Calculated properties

With optB86b-vdW on r2SCAN geometries, we obtain for scandium diffusion by exchange with a vacancy in HfN (hafnium mononitride) [Fm$\bar{3}$m] (on Hf's site, paired with a vacancy of Hf) (remark: the same calculation in r2SCAN missed its lab check) a diffusion activation energy at constant vacancy concentration of 4.70 eV.

With DD-PBE0 on HSE06 geometries, we obtain for a $\mathrm{N_{O}}$-$\mathrm{Ca_{Hf}}$ pair in monoclinic hafnium dioxide (charge 0, spin 1/2, on the O site with 3 Hf at a mean 2.08 Å, about C1 symmetry, nucleus: Hf with 7 O at 2.07 to 2.24 Å and 1 N at 2.28 Å, 2.28 Å from the atom with the most spin) an atomic spin population (Voronoi partitioning) of -0.009 electrons.

Calculations on H bound to the N vacancy in Ta$_4$N$_3$ [I4/mmm] (the lowest of the inequivalent N sites, H next to 6 Ta) with r²SCAN (remark: rough, from a coarse k-mesh) yield a relaxation volume of -2.0 Å^3.

Calculations on chromium diffusion by exchange with a vacancy in TiAl$_3$ (titanium trialuminide) [I4/mmm] (starting from Cr on Al's site and a vacancy of Al, whose lowest pair has Cr moved to Ti's site) with optB86b-vdW on r2SCAN geometries (remark: not checked against measurements; an upper bound; activation energies built on it missed their lab check) yield a migration barrier within the (001) plane of 1.10 eV, an E$_m$ (3D), upper bound of 1.37 eV and an energy of the highest solute–vacancy exchange transition state above the lowest-energy solute–vacancy pair of 0.85 eV.

With transition-state theory on RPBE with PBEsol's prefactor, we obtain for a single gold adatom at the B-type step edge, with its triangular microfacet, on rhodium (111) (remark: the same calculation in r2SCAN+rVV10 missed its lab check on barriers) a hopping rate per path for step descent at 25 °C of 6.7e+06 s⁻¹, a hopping rate per path for step descent at 100 °C of 7.6e+07 s⁻¹, a hopping rate per path for step descent at 250 °C of 1.2e+09 s⁻¹ and a hopping rate per path for step descent at 400 °C of 5.7e+09 s⁻¹.

Calculations on an ordinary Si–Si bond with additional N in the vicinity of the interface of SiO$_2$ with (001) silicon (model 3) (1.6 Å into the Si from interface 1) with TASK (remark: one site in one model; a metastable level in HSE06; the defect moves or rebonds away from this site; its rebonding leaves an atom further out short of a bond; the same calculation in HSE06 missed its lab check) yield a (+1/0) charge transition level above the Si VBM of 0.93 eV.

Calculations on a $\mathrm{V_{N}}$-$\mathrm{C_{N}}$ pair in AlN (aluminum nitride) (charge +3, Cs symmetry, atom: the defect's C, with 4 Al as neighbours) with PBEsol at r2SCAN's lattice yield a highest local vibrational mode (LVM) frequency with only this atom allowed to move of 769 cm⁻¹.

With PBEsol ΔSCF on HSE06 geometries, we obtain for an added In atom (bonded to 4 O at 2.01 to 2.09 Å; 0.9 Å into the amorphous Al2O3 from the interface) at In on Al's site (charge 0; 0.9 Å into the amorphous Al2O3 from the interface) in a stack of amorphous Al$_2$O$_3$ film on amorphous InGaZn$_4$O$_7$ (remark: atoms' shifts narrowly missed their lab check; one small model of the interface; includes this model's interface dipole) an E$_B$ − ⟨E$_B$⟩ for In 3d (average taken inside the amorphous InGaZn$_4$O$_7$ without the defect) of 0.25 eV, an initial-state part of ΔE$_B$(In 3d) w.r.t. the mean E$_B$ of interior sites in amorphous InGaZn$_4$O$_7$ with the defect absent of -0.05 eV and a final-state term in ΔE$_B$(In 3d), taking the interior mean of the defect-free amorphous InGaZn$_4$O$_7$ as zero of 0.30 eV.

Calculations on Ga-O bond breaking by H$_2$SO$_4$(aq) in Ga$_2$O$_3$ modeled as a Ga(OH)$_2$(H$_2$O)-OGa(OH)$_2$(H$_2$O) cluster (3 further explicit waters, etchant at 1 mol/L, its parts already together, a path on which the metal first binds the new group) with r2SCAN-D4/SMD//B3LYP-D4 (remark: this method missed its lab check; includes the metal's uptake of water; the metal may hold too few waters; forms with a further bridge, which can be much lower, were left out) yield a Gibbs energy change ΔG for forming the prereaction complex from the separated reactants at 25 °C of -67.1 kJ mol⁻¹, a G$_{rel}$ of the 1st TS (forming Ga–O bond, 25 °C, zero at separated reactants) of -46.9 kJ mol⁻¹, a Gibbs free energy of the intermediate (bond intact, new non-water ligand on the metal) relative to the separated reactants at 25 °C of -80.9 kJ mol⁻¹, a ΔG(separated reactants → TS2) for Ga–O bond cleavage with transfer of hydrogen at 25 °C of -29.2 kJ mol⁻¹ and a ΔG of the product complex vs. separated reactants (25 °C) of -72.9 kJ mol⁻¹.

Calculations on one phosphorus atom on suspended defect-free monolayer 1H-WSe$_2$ with r2SCAN+rVV10 (remark: not checked against measurements) yield a further energy gain over its best ordinary site (at a site where it displaces an atom of the sheet, at coarser settings) of 2.15 eV.

With rev-vdW-DF2//r2SCAN+rVV10, we obtain for the reaction Hf(NH3)* + NH3(g) → Hf(NH3)2* at a top Hf atom (originally bonded to 6 F; already out on the surface, 6.3 Å from its lattice site) on fluorinated m-HfO$_2$($\bar{1}$11) with 18.3 F/nm² (in a rebuilt form of the surface, 1.31 nm² cell) (remark: not checked against measurements; the surface has many rebuilt forms, and lower ones may exist; the surface is metastable, as it has a lower form) an energy change on ligand uptake of -1.48 eV.

Calculations on an adatom of Cl on the S face on free-standing monolayer MoSSe (Janus 2H) with r2SCAN+rVV10 (remark: not checked against measurements) yield an uncharged-defect formation energy (μ from Cl$_2$ gas) of 0.42 eV.

With LDA on r2SCAN+rVV10 geometries, we obtain for a short-circuited metal-insulator-metal stack (metal: Mo(110), insulator: wurtzite Al$_{0.67}$Sc$_{0.33}$N(0001)) (8 cation planes thick, ordered alloy with zigzag chains of the rarer cation, bcc Mo strained to fit the film, abrupt single-domain model, with 1/3 N added for each outermost cation at its top interface, polarized toward the top interface) (remark: not checked against measurements) a change in the top electron barrier on going from the stoichiometric to the off-stoichiometric interface of 0.14 eV.

With RPBE on r2SCAN geometries, we obtain for dissolved K in MoC [P-6m2] (rich limits set by the pure elements or spontaneous vacancies, ignoring other compounds) (remark: the same calculation in r2SCAN missed its lab check; this route is in doubt) a Mo-rich equilibrium activation enthalpy of diffusion via V_Mo, with its most stable site as the zero of energy of 6.89 eV and a C-rich equilibrium activation enthalpy of diffusion via V_Mo, with its most stable site as the zero of energy of 6.53 eV.

With HSE06 ΔSCF, we obtain for an O atom (bonded to 2 Si at 1.63 to 1.66 Å with an angle of 142°; 3.4 Å from the defect's centre; 1.0 Å into the amorphous SiO2 from the Si0.5Ge0.5/SiO2 interface at the channel's upper face) at a Si dangling bond (backed by two Si and one Ge) (charge 0; spin moment 1 μB; 0.6 Å into the Si0.5Ge0.5 from the Si0.5Ge0.5/SiO2 interface at the channel's upper face) in a stack of HfO$_2$/SiO$_2$ on Si$_{0.5}$Ge$_{0.5}$(001) pseudomorphically strained to Si (remark: atoms' shifts narrowly missed their lab check; one small model of the interface; the alloy is an ordered stand-in; the mean of any spin-split line) an O 1s chemical shift relative to the same atom in the absence of the defect of -0.03 eV.

With LAK on r2SCAN geometries, we obtain for an In atom (bonded to 4 O and 1 H; to 5 O without the defect; 2.07 Å from the defect) at interstitial H (charge -1; as H on metal; nearest metals Ga at 1.6 Å, In at 2.1 Å, In at 2.9 Å, Zn at 3.4 Å and Ga at 3.7 Å) in amorphous In-Ga-Zn oxide (In:Ga:Zn = 2:1:3) (remark: such values missed their lab check, which had only other elements; a learned potential made the glass; usually not the lowest form at this charge; includes a lasting rearrangement of the glass; the sign means little, as η is near 1) a ¹¹⁵In NMR quadrupolar coupling parameter C_Q of 165 MHz.

With CCSD(T)//ωB97X-D3(BJ), we obtain for the gas-phase dissociative ionization e⁻ + InMe3(SMe2) → InMe2(SMe2) + CH3⁺ + 2 e⁻ (remark: not checked against measurements) an E$_{th}$ (thermochemical, 0 K) of 12.63 eV.

Calculations on V_O near the interfaces of an Al$_2$O$_3$/SiO$_2$ bilayer on Si(001) (2.6 Å into the amorphous SiO2 from interface 4, the lower (001) face of Si against SiO2, at a site bonded to 2 Si, Fermi level at the VBM of Si, against O2 molecules) with HISS (remark: one site in one model; not checked against measurements) yield a defect formation energy in charge state 0 of 5.92 eV.

With rev-vdW-DF2, we obtain for an ordered monolayer of the sulfonic acid C10H5F17O3S (R-SO3H → RSO3* + ½ H2, R = 1H,1H,2H,2H-perfluorodecyl) on bare Mo(110) (2.38 molecules per nm², 1 per cell) (remark: this kind of calculation missed its lab check; such tilts were far too large) a polar angle of the tail axis measured from the substrate normal of 57 degrees.

With optB86b-vdW on r2SCAN geometries, we obtain for scandium diffusion by exchange with a vacancy in IrAl [Pm$\bar{3}$m] (on Ir's site, paired with a vacancy of Ir) (remark: not checked against measurements; an upper bound; activation energies built on it missed their lab check) an E$_m$ (3D) of 4.60 eV and an energy of the highest solute–vacancy exchange transition state above the lowest-energy solute–vacancy pair of 1.80 eV.

Calculations on the reaction Ru(tmm)(CO)3* → Ru(tmm)(CO)2* + CO* on Al-terminated RuAl(100) precovered with 3.1 CH3CH(CH2)CH3 per nm² (1.61 nm² cell, tmm: trimethylenemethane) with harmonic transition-state theory on rev-vdW-DF2 (remark: this method missed its lab check on clean surfaces' barriers; any barrier to entering the layer is left out; may be too fast, as any rise to the separated fragments isn't counted) yield a log10(reaction probability per collision from the gas) at 300 °C, site blocking by the layer ignored of -1.9.

With r²SCAN, we obtain for an In atom (bonded to 6 O at 2.06 to 2.29 Å) (the higher in coupling of 2 such) in amorphous phase of In-Ga-Zn-O with 10:1:1 cation stoichiometry (defect-free, quenched sample 5) (remark: such values missed their lab check, which had only other elements; a learned potential made the glass) a ¹¹⁵In NMR quadrupolar coupling parameter C_Q of 181 MHz and an asymmetry parameter η of the electric field gradient tensor of 0.67.

With RPBE//rev-vdW-DF2, we obtain for the reaction SiH2I2* → SiHI2* + H* on Ru/Si-terminated CsCl-type RuSi(110) precovered with 6.2 CO per nm² (0.97 nm² cell) (remark: it may split as it lands; the reactant is unbound in this method, so this means little) an activation energy from the adsorbed reactant of 0.56 eV.

Calculations on the $\mathrm{Ru_{Cd}}$ defect in CdTe (cadmium telluride) (net spin 0 μB at charge +2 and 1 μB at charge +1) with r2SCAN + one-dimensional multiphonon theory with HSE06 coupling (remark: such values missed their lab check badly, and real capture can be far faster) yield a hole-capture cross section of the +1 charge state at 300 K, direct multiphonon process of 4e-16 cm².

Calculations on N on O's site next to interstitial Li in alpha-quartz SiO2 [P3221] (net spin 1 μB at charge -1 and 0 μB at charge -2, in a metastable form at charge -1) with HSE06 (remark: one charge is never the lowest (negative U); the pair isn't bound at some charges; such energies were too low in their lab check) yield a vertical optical ionization energy, electron to the conduction band, initial charge state -2 of 3.27 eV and a vertical PL energy, valence band hole captured by the defect at q = -2 of 4.55 eV.

With optB88-vdW//rev-vdW-DF2, we obtain for the reaction Ru(C6H6)(chd)* + O* → Ru(cyclo[CH2CHCHCHCHCH])(C6H6)* + OH* on Ru(10-15) precovered with 5.9 O per nm² (1.69 nm² cell, chd: 1,3-cyclohexadiene) (remark: the same calculation in rev-vdW-DF2 missed its lab check on clean surfaces' barriers; the layer rearranges into a higher form than its reference, and a lower one may exist; an adsorbate's ring lies on the surface, and has nearly left its metal; the barrier may be far too high, as the path may not begin at the reactant's lowest pose; the search may have missed a lower arrangement of the layer) an E$_{act}$ vs. separately adsorbed reactants of 1.73 eV.

With transition-state theory with Eckart tunneling on r2SCAN-D4//ωB97X-D3(BJ), we obtain for the gas-phase abstraction SiH2I2 + SiCl3 → SiH2I + SiCl3I a log10 of the bimolecular rate constant in cm³/(molecule·s) at 100 °C (high-pressure limit) of -14.4, a log10 of the bimolecular rate constant in cm³/(molecule·s) at 200 °C (high-pressure limit) of -14.4, a log10 of the bimolecular rate constant in cm³/(molecule·s) at 300 °C (high-pressure limit) of -14.4 and a log10 of the bimolecular rate constant in cm³/(molecule·s) at 400 °C (high-pressure limit) of -14.3.

With PBE0-D3(BJ)//ωB97X-D3(BJ), we obtain for gaseous MnCp(CO)(PF3) (name: carbonyl(cyclopentadienyl)(trifluorophosphine)manganese) (remark: not checked against measurements) a vertical detachment energy of the anion of 1.98 eV.

With RPBE, we obtain for a threefold-coordinated Si atom with one dangling bond and three Si neighbours, near the interface between HfSiO$_4$ and Si(001) (0.5 Å into the Si from interface 2, the lower (001) face of Si against HfSiO4, total charge 0, reaction: Si-Cl + H2O → Si-OH + HCl) (remark: one path at one site in one model; more than one step, with one saddle converged; not checked against measurements) an activation barrier in the forward direction of 1.29 eV.

Calculations on thermal ALD of TiSi2 on Si/Ti-terminated C54-TiSi2(131) (axes a < b < c) from Ti(N(CH3)2)2Cl2, then SiHCl3, then H2 (doses: 10 Pa for 2 s then 100 Pa for 10 s then 100 Pa for 10 s, with 5 s purges) with a mean-field microkinetic model on rev-vdW-DF2 (worse than guessing on published processes) (remark: this model missed its lab check; growth from the precursor alone may be false; the model has no sink for the precursor's carbon, so any that stays limits growth; some by-products' volatility is assumed; saturation is unsure, as dense layers rebuild the surface; no growth of TiSi2; that may be false, as this functional puts deposition too far uphill) yield a net per-cycle Si growth at 200 °C of 0.00 atoms/nm², a net per-cycle Ti growth at 200 °C of 0.00 atoms/nm², a net per-cycle Si growth at 300 °C of 0.00 atoms/nm² and a net per-cycle Ti growth at 300 °C of 0.00 atoms/nm².

Calculations on the reaction Zr* + F* + SiI4(g) → ZrI* + SiFI3(g) at a top Zr atom (originally bonded to 6 F) on amorphous ZrF$_4$ model (1.39 nm² cell) with ωB97M-V//r2SCAN+rVV10 (remark: not checked against measurements; one site of one small amorphous model) yield an energy change on ligand uptake of -0.13 eV.

Calculations on Rh 2-mer on clean Si(100) reconstructed p(2×2) with buckled dimers (lowest form found, including any reaction with the surface) with PBEsol (remark: the same calculation in r2SCAN+rVV10 missed its lab check; an atom lies within the surface; the lowest form lies wholly beneath the top layer; it reacts with the surface, and a lower structure may well be missing) yield a cluster binding energy per atom vs. separated adatoms on the surface (positive = bound) of 0.40 eV and a per-atom energy with the bulk metal as zero of -0.34 eV.